compound	symmetry	system	functional	remark	electron band mass [m_0]
La3AsOS2	C2/m	-	PBEsol	doubtful: the gap is so narrow that the bands may be inverted	0.61
rhombohedral potassium niobate	-	(112̄0) biaxial strain, ε = -4.5%	r2SCAN	-	0.47
wolframite-type manganese tungstate	-	-	r2SCAN	doubtful	2.42
SrAsH	R3m	+1.5% biaxial strain in the (0001) plane	r2SCAN	-	0.38
In₂Ga₂GeO₈	#12	(001) biaxial strain, ε = -3%	PBEsol+D3	-	0.24
CsAlSe₂	#15	-	AM05	-	0.28
InAl₂As₃	#44	+2% axial strain along [001] at fixed cross-section	r2SCAN	-	0.09
PdS2Br6	P-1	-	LDA	doubtful	1.27
C₄O₂S₄	#14	pressurized to 1 GPa	HISS	-	1.95
monoclinic tetrathiafulvalene (C₆H₄S₄)	-	-	HSE06+D3(BJ)	doubtful	1.30
ordered Mg₀.₂₅Zn₀.₇₅S₀.₇₅Te₀.₂₅	#156	-	HSE06	-	0.21
ordered AlP₀.₈₇₅As₀.₁₂₅	#42	fixed Ga₈P₇As cell	MGGAC	-	0.32
KAu2As	Cmcm	-	HLE16	-	0.20
CaBi2SiO6	R3	-	LMBJ	-	0.75
Ba₂Pd₂TeSeO₁₂	#5	fixed Ca₂Pd₂TeSeO₁₂ cell	HSE03	-	1.56
RbMgAs	#129	fixed RbMgSb cell	TASK	-	0.24